compound  symmetry  case  theory  remark  result
Hf3Rh2NiGa2Al  Cm  -  r2SCAN+SOC  -  N(E) within ~0.4 eV of E_F 0.446 states/eV per atom
Zr3O  P6322, #182  Re(Zr) defect, 1 out of 18  PBEsol  -  N(E) within ~0.4 eV of E_F 0.670 states/eV per atom
Ti4C3N  Pm-3m  O substituting for N, 1 in 4  r2SCAN  -  N(E) within ~0.4 eV of E_F 0.241 states/eV per atom
Ga3In3P2Sb4  Cm, #8  Si(In) defect (site 3 of 3), 1 out of 9  BEEF-vdW  -  N(E) within ~0.4 eV of E_F 0.131 states/eV per atom
NiPtFe2  I4/mmm, #139  Ru(Fe) defect, 1 out of 16  r2SCAN  -  N(E) within ~0.4 eV of E_F 0.603 states/eV per atom; DOS spin polarization near E_F -46.05 %; largest local spin magnetic moment μ_spin 3.182 Bohr magnetons
barium silicide  P6/mmm, #191  Cr(Si) defect, 1 out of 24  r2SCAN  -  N(E) within ~0.4 eV of E_F 0.458 states/eV per atom; DOS spin polarization near E_F -0.47 %; net μ_spin per cell 3.96 Bohr magnetons; largest local spin magnetic moment μ_spin 3.902 Bohr magnetons
α-VSr2O4  -  -  PBEsol  -  N(E) within ~0.4 eV of E_F 0.295 states/eV per atom; DOS spin polarization near E_F 70.38 %; largest local spin magnetic moment μ_spin 0.643 Bohr magnetons
NbZr2Hf2S10  P-3m1, #164  neutral V(Hf) defect, 45 atoms per supercell  LDA  doubtful: the cells may differ in a second way, such as a distortion that only some of them made, so their differences needn't come from the stated change  N(E) within ~0.4 eV of E_F 0.166 states/eV per atom